| Formula | Space group | System | Theory | Result | experiment |
|---|---|---|---|---|---|
| CaHf2SiO7 | Cmcm | - | r2SCAN | formation enthalpy -3.51 eV per atom | - |
| Sr3WO6 | P21/c | - | HSE06 | formation enthalpy -2.78 eV per atom | - |
| Lu2Sc3O7 | C2/m | - | PBEsol | shear modulus G 103 GPa; Young's modulus of elasticity 263 GPa | - |
| BaRuO4 | I4_1/amd | - | r2SCAN | magnetization M 0.00 μB/atom | - |
| RbBiSe2 | P6_3/mmc | (0001) facet | HSE06, as a correction to r2SCAN+rVV10 | IP_HSE06 2.12 eV; electron affinity χ calculated with HSE06 0.45 eV | - |
| Sn4SbTe3 | I4/mmm | - | r2SCAN+rVV10 | density 6.63 g/cc; energy above the convex hull of competing phases 22 meV atom⁻¹; E_coh per atom 3.22 eV per atom; electronic DOS g(EF) 0.41 per eV per atom | - |
| LiBiO3 | R-3 | (0001) facet, slab: large | the study of adsorption in HSE06+D4 (starting from r2SCAN's structures) | OH adsorption energy (HSE06+D4) 2.47 eV | - |
| TiNbCoNiSi2 | Pmc21 | (121) surface, no spin | r2SCAN | E_surf 2.54 J m⁻² | - |
| AlWO4 | I4_1md | - | r2SCAN | magnetization M 0.00 μB/atom | - |
| ordered Mg0.5Zn0.5O | I4_1/amd | gap: G0W0, wavelength: 589, thickness: 500 | G₀W₀@r2SCAN | computed G0W0 band gap used for the scissor correction of the spectrum 4.45 eV | Mg0.5Zn0.5O (alloy): band gap 4.5 eV (film) |
| YbGaAlSe2S2 | P4 | - | r2SCAN | shear modulus G 23 GPa; Young's modulus of elasticity 59 GPa | - |
| Zn2GaO2N | Cmc2_1 | (010) facet | r2SCAN | E_surf 1.29 J m⁻² | - |